{"formula": "4H-silicon carbide", "sg": "#186", "case": "complex formed by a gallium atom occupying a silicon lattice site and a magnesium atom occupying a silicon lattice site, 4H polytype, charge 0, spin 3/2, on the hexagonal site of Si and the quasi-cubic site of Si, about Cs symmetry, nucleus: Ga with 4 C at 1.99 Å, part of the defect, 1.99 Å from the atom with the most spin", "xc": "PBEsol on HSE06 geometries", "nuclear quadrupole coupling constant (NQCC) of gallium-69 [MHz]": 7.17, "integrated spin magnetization in the atom's Voronoi volume [electrons]": 0.018}
{"formula": "interstitial N at the Σ5 (310)[001] symmetric tilt grain boundary in θ-CuAl2", "case": "1.1 solute atoms per nm²", "xc": "r2SCAN", "remark": "not checked against measurements; may include another fault beside the boundary", "segregation energy relative to the equivalent site in bulk CuAl2 (negative if bound), most stable site [eV]": -0.18}
{"formula": "Se vacancy near the amorphous Al2O3/monolayer WSe2 interface", "case": "1.6 Å into the monolayer WSe2 from interface 1, at a site bonded to 3 W, Fermi level at the VBM of monolayer WSe2, against trigonal Se", "xc": "r²SCAN+rVV10", "remark": "one site in one model; not checked against measurements", "E_form(q = -1) [eV]": 4.22}
{"formula": "Cl-terminated Si0.5Ge0.5(100)-(2×1) (one Cl per dimer atom)", "case": "N atom (in C6H16NSi; bonded to 2 C and Si) of reacted SiH3(NiPr2) (split into C6H16ClNSi (with Cl from the slab, with no bond to the surface) and H (on Ge)), coverage 0.82 per nm²", "xc": "PBEsol ΔSCF on r²SCAN+rVV10 geometries", "remark": "not checked against measurements; one random arrangement of the alloy; other products may be lower", "N 1s core-electron binding energy shift (ΔCEBE) relative to N attached to 2 C and Si in an isolated SiH3(NiPr2) molecule [eV]": -0.39}